B3LYP-D4/C-PCM with no outer waters run on aqueous species V(NH2OH)(H2O)5³⁺, octahedral, triplet, ligand bound by 1 O on N, protonated at amine N; ligand, in any protonation state: hydroxylamine finished: bond length from V to the ligand's O on N = 1.882 Å, r_min(V–O_water) = 2.044 angstrom, d_max(V–OH2) = 2.074 angstrom